DFT results

LiInS2 (R3m); revTPSS; directionally averaged hole effective mass (harmonic mean): 0.797 m0
La4 Lu1 O9 Y1 (Cm), +1% biaxial strain in the (100) plane, other dimensions held; DFT-PBEsol (remark: doubtful); directionally averaged hole effective mass (harmonic mean): 2.835 m0
Hf1 O8 Ti1 Zr2 (Cm), at 8 GPa; DFT-PBE; directionally averaged hole effective mass (harmonic mean): 2.916 m0
Li1 O6 Rb1 Ta2 (Amm2), -3% biaxial strain in the (001) plane; revPBE; directionally averaged hole effective mass (harmonic mean): 1.742 m0; E$_{strained}$ − E$_{unstrained}$: 25.21 meV per atom; mean in-plane stress (negative in compression): -10.32 GPa
F8 In1 K4 Li1 (C2/m); PBE+D4 (remark: doubtful); directionally averaged hole effective mass (harmonic mean): 5.939 m0
zinc-blende GaP; GLLB-SC; directionally averaged hole effective mass (harmonic mean): 0.232 m0; vs lab value: hole mass = 0.67 m_e (sphalerite)
O5 Ta2 (Pmmn), +3% biaxial strain in the (100) plane; PW91; directionally averaged hole effective mass (harmonic mean): 2.413 m0
Al3 As2 P1 (Imm2), -1.5% uniaxial strain along [010], other dimensions held; DFT-PBEsol; directionally averaged hole effective mass (harmonic mean): 0.279 m0; E$_{strained}$ − E$_{unstrained}$: 2.349 meV per atom; longitudinal stress in uniaxial tension (+) or compression (−): -2.199 GPa
Hf1 O4 Ti1 (I4$_{1}$md), +1.5% biaxial strain in the (001) plane; DFT-PBE; directionally averaged hole effective mass (harmonic mean): 3.287 m0
Ge5 Si4 Sn1 (I$\bar{4}$), +1.6% uniaxial strain along [001], other dimensions held; DFT-r2SCAN; directionally averaged hole effective mass (harmonic mean): 0.134 m0; E$_{strained}$ − E$_{unstrained}$: 2.267 meV per atom; longitudinal stress in uniaxial tension (+) or compression (−): 2.139 GPa
AuBr (I41/amd), at 6 GPa; PBE+D3; directionally averaged hole effective mass (harmonic mean): 0.265 m0
In1 N6 Sc4 Y1 (Cm), -4.5% uniaxial strain along [010], other dimensions held; DFT (LDA); directionally averaged hole effective mass (harmonic mean): 0.367 m0